First-principles data

LiPuO₄ [P2₁/c] / r2SCAN+U / volume: 12.9 Å³ per atom
Tb₄Mg₃Co₂ [P2/m] / DFT-r2SCAN / volume: 24.1 Å³ per atom
Rb2MgNp3O12 [C2/m] / r2SCAN+U / volume: 17.3 Å³ per atom
BaPd(PO₄)₂ [C2/m] / DFT-r2SCAN / volume: 13.4 Å³ per atom
Cu₄Au₅Ga [P4/mmm] / DFT-r2SCAN / volume: 14.9 Å³ per atom
YIr₃Al₂ [P6/mmm] / DFT-r2SCAN / volume: 16.9 Å³ per atom
Mo3AuN [Pm-3m] / DFT-r2SCAN / volume: 13.9 Å³ per atom
Hf₂Ti₄In₃N₃ [C2/c] / DFT-r2SCAN / volume: 15.1 Å³ per atom
BaScSb [P4/nmm] / r2SCAN+rVV10 / volume: 32.6 Å³ per atom
LaAg₂In₂ [I4/mmm] / DFT-r2SCAN / volume: 24.4 Å³ per atom
CoNi₂InN [P4/mmm] / DFT-r2SCAN / volume: 11.3 Å³ per atom
Rb2Au2ZrTe4 [C222] / r2SCAN+rVV10 / volume: 33.2 Å³ per atom